First-principles data

The reaction Si-O + H2S → Si-SH + H-O of one molecule with one Si-O bond in SiO2 in non-crystalline form (a single 1.64 Å bond, picked for its low product energy, between the attacked Si (bound to 4 O) and the leaving O (bound to 2 Si, bond angle 128°)) was studied in r2SCAN+rVV10 (remark: this method missed its lab check on reaction energies; a learned potential made the glass), where its reaction energy relative to the gas-phase molecule and the pristine glass (negative = exothermic) equals -0.04 eV. The reaction O-H* + WCl5 → O-WCl4* + HCl at a full inhibitor layer of acetic acid (bound by AcOH + OH* → C2H3O2* + H2O; 5.4 per nm²) on amorphous Al2O3 with 7.2×10¹⁴ OH/cm² (1.11 nm² supercell) was studied in optB88-vdW//r2SCAN+rVV10 (remark: not checked against measurements; a surface atom is drawn up, over an unknown barrier; one patch of a glass that a learned potential made; other bonds change too; the reference layer relaxed to a lower form; the slab has a lower form), where its ΔE, separated reactants → separated products equals 0.75 eV.